DFT results

| compound | space group | system | lab value | functional | result |
|---|---|---|---|---|---|
| SrGaH5 | Pnma | at 300 K | - | r2SCAN | lattice component of thermal conductivity (κl) 2.2 W/m-K; isotopically pure κph 2.2 W/m-K; lattice thermal conductivity at a crystallite size of 100 nm 1.9 W/m-K; lattice thermal diffusivity αL 1.3 mm²/s; anharmonic phonon line width in % of frequency (heat-capacity-weighted average) 3.2 |
| BKNa2O3 | Pmmn | T = 300 K | - | r2SCAN | b-axis lattice thermal conductivity 2.5 W/m-K |
| BaAl2O4 (barium aluminate) | Ama2 | T = 300 K | - | r2SCAN | κL,a 2.9 W/m-K; b-axis lattice thermal conductivity 1.7 W/m-K; κ_lat (c axis) 1.5 W/m-K |
| Mn2(SO4)3 | R-3 | at 300 K | - | r2SCAN+U | κL,a 2.3 W/m-K; b-axis lattice thermal conductivity 2.3 W/m-K; κ_lat (c axis) 1.9 W/m-K |
| cuprorivaite (Egyptian blue) | - | T = 300 K | - | r2SCAN | κL,a 2.9 W/m-K; b-axis lattice thermal conductivity 2.9 W/m-K |
| MoO6Rb2Se | Pnma | T = 300 K | - | r2SCAN | κL,a 1.3 W/m-K |
| Na3Mg(CO3)(PO4) | P21/m | at 300 K | - | r2SCAN | κL,a 1.8 W/m-K; b-axis lattice thermal conductivity 2.4 W/m-K; κ_lat (c axis) 1.9 W/m-K |
| B3O6Sb | C2 | T = 300 K | - | r2SCAN | lattice component of thermal conductivity (κl) 6.4 W/m-K; isotopically pure κph 6.5 W/m-K; lattice thermal conductivity at a crystallite size of 100 nm 4.6 W/m-K; lattice thermal diffusivity αL 3.1 mm²/s; anharmonic phonon line width in % of frequency (heat-capacity-weighted average) 1.8 |
| CaMo2O8Y | I-4 | T = 300 K | - | r2SCAN+U | κL,a 3.4 W/m-K; b-axis lattice thermal conductivity 3.4 W/m-K; κ_lat (c axis) 2.2 W/m-K |
| B3Ga2Li2O9Rb | P2/c | T = 300 K | - | r2SCAN | lattice component of thermal conductivity (κl) 2.2 W/m-K; isotopically pure κph 2.2 W/m-K; lattice thermal conductivity at a crystallite size of 100 nm 1.9 W/m-K; lattice thermal diffusivity αL 0.98 mm²/s; anharmonic phonon line width in % of frequency (heat-capacity-weighted average) 2.1 |
| Pd(SO4)2 | C2/m | at 600 K | - | r2SCAN+rVV10 | κL,a 1.2 W/m-K; b-axis lattice thermal conductivity 0.44 W/m-K; κ_lat (c axis) 7.9 W/m-K |
| B2BaO7Sb2 | R32 | T = 300 K | - | r2SCAN | κL,a 2.0 W/m-K; b-axis lattice thermal conductivity 2.0 W/m-K; κ_lat (c axis) 1.1 W/m-K |
| H2O8Se2Zn | P2_1/c | T = 300 K | - | r2SCAN | κL,a 1.9 W/m-K; b-axis lattice thermal conductivity 1.9 W/m-K; κ_lat (c axis) 1.3 W/m-K |
| Ca5(PO4)3F (calcium fluoride phosphate) | P6_3/m | T = 300 K | thermal conductivity 2 W/(m K) (fluorapatite) | r2SCAN | lattice component of thermal conductivity (κl) 1.6 W/m-K; isotopically pure κph 1.6 W/m-K; lattice thermal conductivity at a crystallite size of 100 nm 1.5 W/m-K; lattice thermal diffusivity αL 0.68 mm²/s; anharmonic phonon line width in % of frequency (heat-capacity-weighted average) 4.6 |
| H6RuYb2 | Fm-3m | T = 300 K | - | r2SCAN | lattice component of thermal conductivity (κl) 5.8 W/m-K; isotopically pure κph 5.9 W/m-K; lattice thermal conductivity at a crystallite size of 100 nm 3.8 W/m-K; lattice thermal diffusivity αL 2.8 mm²/s |
| NZP-type calcium zirconium phosphate | - | T = 300 K | - | r2SCAN | κ_lat (c axis) 1.3 W/m-K |